K2SrBe2H8 (R-3m) | r2SCAN+rVV10 (remark: without LO-TO splitting) | ω_max(Γ): 1663 cm-1
Ca5La4Pd6 (R3) | DFT (r2SCAN) | volume per atom: 27.1 Å3/atom
Sr3Rh2Ge2 (I4/mmm) | DFT (r2SCAN) | crystal density: 4.91 g/cm3 | cohesive energy (E_coh): 4.07 eV atom⁻¹ | density of states at the Fermi energy: 0.47 per eV per atom
KBa4BiP2 (I4/mcm) | r2SCAN+rVV10 | crystal density: 4.74 g/cm3 | E_compound − E_competing phases: 33 meV atom⁻¹ | cohesive energy (E_coh): 3.54 eV atom⁻¹
SrCa3SnS5 (P1) | DFT (r2SCAN) | formation enthalpy: -2.03 eV atom⁻¹
Hf2ZrS (P-6m2) | DFT (r2SCAN) | formation enthalpy: -0.83 eV atom⁻¹
SrZn4O5 (Amm2) | hybrid DFT (HSE06) | volume per atom: 12.8 Å3/atom
ScH2I (Cmc21) | r2SCAN+rVV10 | volume per atom: 18.6 Å3/atom
ZrGeSb (P4/nmm) | DFT (r2SCAN) | RMS Fermi velocity vF,rms: 7.05 10⁵ m/s | plasma frequency anisotropy ωp,max/ωp,min: 2.20
KPd3Bi4 (R-3m) | DFT (r2SCAN) | volume per atom: 27.0 Å3/atom
YTe7 (Pm-3m), wavelength: 532, thickness: 10 | PBE, for the best-conducting or the mean polarisation | ħω_p of the lowest plasmon (most conductive polarisation or polarisation average): 5.76 eV
Sc2SbTe2 (R-3m) | r2SCAN+rVV10 | total magnetic moment per atom: 0.00 μB per atom